Calculations on the reactant complex for gas-phase abstraction from RhH(CO)$_4$ by atomic oxygen to give Rh(CO)$_4$ and OH (S = 1) with r2SCAN-D4//ωB97X-D3(BJ) (remark: not checked against measurements) yield an enthalpy minus the summed enthalpies of the isolated reactants, all at 298 K of -60.0 kJ/mol.
Calculations on the $\mathrm{Te_{As}}$-$\mathrm{H_{i}}$ associate in GaAs (lowest-energy configuration for each charge state) with HSE06 (remark: the pair may not be bound) yield an ε(+2/0) − E$_v$ of 0.34 eV, a pressure dependence of the (+2/0) level above E$_V$, d(E$_T$ − E$_V$)/dP of -39 meV/GPa and a shift per unit pressure of the (+2/0) trap depth measured from the conduction band edge, E$_C$ − E$_T$ of 157 meV/GPa.
With rev-vdW-DF2, we obtain for adsorbed CF$_3$C(O)CHC(CF)O on θ-CuAl$_2$(101) with mixed Al/Cu termination a net atoms-in-molecules (AIM) charge of the adsorbate of -2.51 e, an adsorption-induced work function change at a coverage of one adsorbate per 1.88 nm² of 0.30 eV and a highest adsorbate normal-mode frequency (harmonic approximation) of 3138 cm⁻¹.
With TASK, we obtain for an O vacancy near the interface of Al2O3 on In-terminated InAs(001) (1.1 Å into the amorphous Al2O3 from interface 2, the lower cation-terminated (001) face of InAs against Al2O3, at a site bonded to 2 Al + 1 In) (remark: one site in one model; shallow levels aren't counted; a lower structure may be missing) a q (E$_{VBM}$ ≤ E$_F$ ≤ E$_{CBM}$, InAs) of 2 e.
With PBE0-D3(BJ)/SMD//B3LYP-D4, we obtain for the aqueous oxidation of the Ge-Ge bond of Ge(GeH3)(SiH3)(OH)-GeH3 (a cluster model of SiGe) by H2O2 (3 further explicit waters, etchant at 1 mol/L, one-step oxidation) (remark: this method missed its lab check; another saddle is lower in this method; a lower path may exist; ωB97M-V's barriers for Ge and SiGe are far above those from measured etch rates) a Δ‡G at 25 °C (greatest increase from the reactants or any preceding local minimum) of 141.4 kJ/mol and a log₁₀(k$_{TST}$/s⁻¹) per bond (25 °C, [etchant] = 1 M) of -12.0.
Calculations on a Ga atom (bonded to 4 O; 3.63 Å from the defect) at an O vacancy (charge 0; the missing O was bonded to 3 Ga; nearest metals Ga at 1.4 Å, Ga at 1.7 Å, Ga at 2.1 Å, Ga at 3.1 Å and Ga at 3.6 Å) in In-Ga-O in the amorphous phase (In:Ga at. ratio 1:5) with HSE06 on r2SCAN geometries (remark: such values missed their lab check; a learned potential made the glass) yield a quadrupole interaction constant C_Q of the ⁷¹Ga nucleus of 19.9 MHz.
With r2SCAN+rVV10, we obtain for the band of the rock of CH3 bonded to O (2 modes per cell) at the reacting site after the step O-H* + Hf(MeCp)2Me(OMe) → O-Hf(MeCp)Me(OMe)* + MeCpH on α-cristobalite SiO$_2$(101) surface with 4.9 single silanol groups per nm² (A$_{cell}$ = 1.6 nm²) (remark: such values missed their lab check in r2SCAN+rVV10; the product may have lower forms) an intensity-weighted band center in the harmonic approximation of 1182 cm⁻¹ and a harmonic wavenumber ν̃ of the deuterated analogue (D instead of H) of 914 cm⁻¹.
Calculations on a C atom (in C9H23HfN3; bonded to H, N and C) of the adsorbed product of the step O-Hf(NEtMe)3* + O → O-Hf(NEtMe)2(NMeCHMe)* + OH (earlier: Hf(NEtMe)4 binds at O-H and loses NEtMe as HNEtMe) on hydroxylated ($\bar{1}$11) surface of monoclinic HfO$_2$ with 2.3 terminal and 2.3 bridging OH groups per nm² (adsorbate coverage of 0.76 per nm²) with HSE06 ΔSCF on r2SCAN+rVV10 geometries (remark: not checked against measurements; the product may have lower forms; about the mean of a spin-split line) yield a C 1s chemical shift referenced to the carbon atom bonded to 2 H, N and C in the free tetrakis(ethylmethylamido)hafnium molecule of -1.36 eV.